Computed values

formula, system, functional, remark, "Ga 2p3/2 core ionization energy (relative to the vacuum level of the surface with no adsorbate, calibrated using one experimental peak) [eV]"
bare β-Ga2O3(010), "surface Ga atom (bonded to 3 O, and to F of the adsorbate; 0.2 Å below the adsorbate-free surface's top heavy atom; one of 2 alike) beside reacted MoF6 (split into F4Mo (on Ga and O) and 2 × F (on Ga)), coverage 0.73 per nm²", PBEsol ΔSCF on r²SCAN+rVV10 geometries, "its lab check passed, but had no case like this; the surface is metastable, as it has a lower form; its calibration, in a metal, may not carry over; other products may be lower", 1123.17
clean GaN(10-10), "surface Ga atom (bonded to 3 N, and to F of the adsorbate; 0.1 Å below the adsorbate-free surface's top heavy atom; Ga-N 1.83 to 1.93 Å, Ga-adsorbate F 1.98 Å) beside intact adsorbed WF6, coverage 1.01 per nm²", PBEsol ΔSCF on r²SCAN+rVV10 geometries, "its lab check passed, but had no case like this; partly dissociated, with a bond stretched by over 18%; its calibration, in a metal, may not carry over", 1121.96